According to ωB97M-V//r²SCAN+rVV10, TaCl5 on the α-cristobalite SiO2(101) facet with 4.9 F atoms per nm² (coverage 0.61 × 10¹⁴ cm⁻², molecular state) (remark: not checked against measurements) has an adsorption energy (negative if bound) of -0.61 eV.
At the rev-vdW-DF2 level, AlH3(N(CH3)3) adsorbate on Mo(110) predosed with 8.0 Cl per square nanometre (periodic surface cell of 1.12 square nanometres) (remark: this method missed its lab check on clean surfaces; the layer rearranges into a higher form than its reference, and a lower one may exist; it may split as it lands) shows an adsorption energy E_ads (negative = bound) of -1.78 eV.
According to RPBE//rev-vdW-DF2, RuF5 adsorbed on Ru/Si-terminated CsCl-type RuSi(110) precovered with 3.1 N(CH3)2 per nm² (periodic surface cell of 0.97 square nanometres) (remark: the same calculation in rev-vdW-DF2 missed its lab check on clean surfaces; an adsorbed state may be short-lived) has an adsorption energy E_ads (negative = bound) of -2.60 eV.
According to RPBE//rev-vdW-DF2, the Si2H6 adsorbate on the Si/Ti-terminated Ti5Si3(0001) facet (remark: the same calculation in rev-vdW-DF2 missed its lab check; the program warned about an electronic state) has an adsorption energy E_ads (negative = bound) of -1.68 eV and an E_form using SiH4 gas and H2 gas as references of -1.56 eV.